Simulation summary

Within HSE, the Y–Li complex (Y(Hf)–Li(i)) in monoclinic hafnium(IV) oxide in P21/c, no. 14 (charge -1, spin 1/2, about C1 symmetry, nucleus: Hf with 7 O at 2.05 to 2.23 Å, 3.31 Å from the atom with the most spin) (remark: hardly checked against measurements for such a metal; this charge is never the stable one; the orbital term is left out, and may be large; the isotropic part lacks core polarization) is found to have a ¹⁷⁷Hf A-tensor eigenvalue of smallest magnitude of 15.0 MHz, an intermediate-magnitude principal value of the ¹⁷⁷Hf hyperfine tensor of 17.2 MHz and a ¹⁷⁷Hf principal hyperfine coupling constant (largest in magnitude) of 17.9 MHz.